DFT results

At the DFT (PBEsol) level, Fe7Al2 [P-3m1] (at 3 GPa) shows an average DOS within approximately ±0.2 eV of the Fermi level of 0.906 states/eV per atom, a spin polarization ratio near the Fermi energy of -13.90 % and a largest local magnetic moment (spin contribution) of 2.267 μB.
At the r2SCAN+D3(BJ) level, Ta2O5 (tantalum(V) oxide) [Cmmm, orthorhombic] (sheared by +1.5% between the [001] and [100] axes) shows a static dielectric constant of 198.1. Experiment gives unstrained Ta2O5 (phase not stated) a static permittivity of 26.
At the HISS level, In5GaS8 [I-4, tetragonal] shows an average DOS within approximately ±0.4 eV of the Fermi level of 0.216 states/eV per atom.
At the rVV10 level, Cu2VTeS3 [Cm, monoclinic] shows a ΔHf of -0.49 eV per atom.
According to HSE06 hybrid DFT, Nb2MoNi [P4/mmm, tetragonal] has an average DOS within approximately ±0.2 eV of the Fermi level of 0.724 states/eV per atom and an average Fermi velocity of 3.762 10⁵ m/s.
At the HSE06 hybrid DFT level, CsInW2O8 [P-3m1] shows a ΔHf of -2.10 eV per atom.
According to DFT-LDA, Hg2Zn3CdSe6 [P1, triclinic] (remark: doubtful: it includes the strain energy of another functional's geometry) has a ΔHf of -0.47 eV per atom.
At the DFT-LDA level, TaIrCoAl [R3m, rhombohedral] shows a magnetization M of 0.00 Bohr magnetons per atom.
According to MGGAC, TiIrP [F-43m, cubic] has a hole effective mass (harmonic mean over directions) of 0.505 m0.
According to r2SCAN meta-GGA, IrPtNi2Ge2 [P4mm, tetragonal] has an average DOS within approximately ±0.2 eV of the Fermi level of 0.456 states/eV per atom, a Drude ħω_p (rms average over x, y and z) of 3.531 eV, a ħω_p,ab of 3.531 eV, a bare c-axis plasma frequency ωp,c of 3.532 eV, a bulk resistivity × MFP, directional mean of 16.38 10⁻¹⁶ Ω m² and a product of resistivity and electron mean free path in the ab plane of 16.96 10⁻¹⁶ Ω m².
According to r2SCAN meta-GGA, In4AlP3Sb2 [Imm2, orthorhombic] has a wavenumber of the lowest-lying optical phonon at the Brillouin zone centre (negative if imaginary) of 35.09 cm⁻¹.
According to PET-OMat-S (machine-learned potential), CaCo2O6 [P-31m, trigonal] (ε_[11-20] = +2.25%, uniaxial) has an energy relative to the unstrained structure of 2.163 meV atom⁻¹ and a uniaxial stress (+ tensile, − compressive) of 2.650 GPa.